Zn2SrN2 (space group P-3m1, #164), temperature: 300, grain: 1; Boltzmann equation in PET-MAD, on a structure that the potential relaxed and DFT didn't; mean lattice thermal conductivity in grains of 1 nm at 300 K by the Boltzmann equation in a learned potential: 1.11 W/(m K)